First-principles data

lone bismuth adatom on suspended monolayer 1H-MoS2 with one Mo vacancy and its entire first S coordination shell of six atoms also vacant, adsorption site, 74-atom periodic sheet by r2SCAN+rVV10 => highest occupied eigenvalue aligned to the electrostatic vacuum potential on the atom's side -5.64 eV, ε_LUMO relative to E_vac on the atom's side -5.47 eV
one Ta atom on free-standing monolayer h-BN with a four-atom hole (one N and its three neighbours), where it lands, in a periodic sheet of 68 atoms by r2SCAN+rVV10 => highest occupied eigenvalue aligned to the electrostatic vacuum potential on the atom's side -5.90 eV, ε_LUMO relative to E_vac on the atom's side -4.64 eV
single Sc adatom on a free-standing pristine 1T-ZrS2 monolayer, adsorption site, 48-atom periodic sheet by HSE06+rVV10 on r2SCAN+rVV10 geometries (remark: the spin state depends on the k-mesh) => highest occupied eigenvalue aligned to the electrostatic vacuum potential on the atom's side -4.74 eV, ε_LUMO relative to E_vac on the atom's side -4.22 eV
one Ir atom on a free-standing octahedral (1T) HfSe2 monolayer missing one Se atom from the upper face and a nearest Se atom from the lower face, adsorption site, 46-atom periodic sheet by r2SCAN+rVV10 (remark: the spin state depends on the k-mesh) => highest occupied eigenvalue aligned to the electrostatic vacuum potential on the atom's side -4.90 eV, ε_LUMO relative to E_vac on the atom's side -4.74 eV
one Cu atom on a free-standing trigonal-prismatic (1H) MoS2 monolayer with two adjacent S top-bottom pairs missing, adsorption site, 77-atom periodic sheet by HSE06+rVV10 on r2SCAN+rVV10 geometries => highest occupied eigenvalue aligned to the electrostatic vacuum potential on the atom's side -5.92 eV, ε_LUMO relative to E_vac on the atom's side -4.89 eV
one Rh atom on free-standing monolayer 1H-MoS2 with three empty S columns about one ring, where it lands, in a periodic sheet of 75 atoms by r2SCAN+rVV10 => highest occupied eigenvalue aligned to the electrostatic vacuum potential on the atom's side -5.61 eV, ε_LUMO relative to E_vac on the atom's side -5.29 eV
one titanium atom on an unsupported 1H-MoS2 monolayer with two neighbouring sulfur vacancies on the upper side, binding site reached from above, in-plane periodic sheet, 79 atoms per cell excluding the adatom by HSE06+rVV10 on r2SCAN+rVV10 geometries => highest occupied eigenvalue aligned to the electrostatic vacuum potential on the atom's side -5.98 eV, ε_LUMO relative to E_vac on the atom's side -4.52 eV
one W atom on free-standing monolayer 1H-WS2 with a vacancy of one W and all its six S neighbours, adsorption site, 74-atom periodic sheet by HSE06+rVV10 on r2SCAN+rVV10 geometries => highest occupied eigenvalue aligned to the electrostatic vacuum potential on the atom's side -5.89 eV, ε_LUMO relative to E_vac on the atom's side -5.22 eV